Simulation summary

r2SCAN+rVV10 run on gamma'-molybdenum monocarbide finished: mean ε2 of the transitions between bands from 800 to 2500 nm = 57.3, mean absorption of a small sphere in water from 700 to 1350 nm = 3.2 μm² per μm³, mean absorption of a small sphere in water from 400 to 700 nm = 11.9 μm² per μm³
r2SCAN run on Ca7LaPt2 (space group C2) finished: mean ε2 of the transitions between bands from 800 to 2500 nm = 36.3, mean absorption of a small sphere in water from 700 to 1350 nm = 6.5 μm² per μm³, mean absorption of a small sphere in water from 400 to 700 nm = 55.7 μm² per μm³
r2SCAN run on Zn3Cu2Li19Si8 (space group R3m, No. 160) finished: mean ε2 of the transitions between bands from 800 to 2500 nm = 17.9, mean absorption of a small sphere in water from 700 to 1350 nm = 9.5 μm² per μm³, mean absorption of a small sphere in water from 400 to 700 nm = 11.7 μm² per μm³
r2SCAN run on TiW6Re3 (space group R-3m) finished: mean ε2 of the transitions between bands from 800 to 2500 nm = 76.2, mean absorption of a small sphere in water from 700 to 1350 nm = 4.6 μm² per μm³, mean absorption of a small sphere in water from 400 to 700 nm = 9.7 μm² per μm³